Simulation summary

Formula & Space group & Case & Method & Remark & Result \\
\hline
Ag$_3$Pd(100) slab & #59 & 7.0-Å-thick slab & r2SCAN+SOC & doubtful & average DOS within approximately ±0.2 eV of the Fermi level 0.310 states/eV per atom \\
AlInTe$_3$(010) slab & #9 & 19.3-Å-thick slab & r2SCAN+D3(BJ)-ATM & - & computed E$_g$ 1.08 eV \\